{"compound": "α-cristobalite SiO2(101) with 4.9 single silanols per nm²", "system": "band of the O-H stretch of OH bonded to Hf (the 3rd highest in wavenumber of 3 such; one mode per cell) at the reacting site before the step Hf-O-H* + HfCl4 → Hf-O-HfCl3* + HCl (earlier: HfCl4 binds at O-H and loses Cl as HCl, then H2O replaces the grafted group's Cl with OH, releasing HCl (three times)), 1.6 nm² cell", "method": "DFT (PBEsol)", "remark": "not checked against measurements", "infrared intensity (per cell, field normal to the surface) [km/mol]": 23}
{"compound": "Si(100)-(2×1), with one OH and one H on each dimer, and every OH on the same side of the row", "system": "band of the Si-O stretch of OH bonded to Hf and Si (one mode per cell) at the reacting site after the step O-H* + HfCl4 → O-HfCl3* + HCl, 1.2 nm² cell", "method": "DFT (PBEsol)", "remark": "not checked against measurements; the product may have lower forms", "infrared intensity (per cell, field normal to the surface) [km/mol]": 38}